Computed values

With TASK, we obtain for a regular Si-Si bond with added 2 H near the interface of SiO2 on relaxed Si0.5Ge0.5(001) (0.7 Å from interface 2 on the Si0.5Ge0.5 side) (remark: one site in one model; shallow levels aren't counted) a stable charge across the gap of Si0.5Ge0.5 of 0.00 e.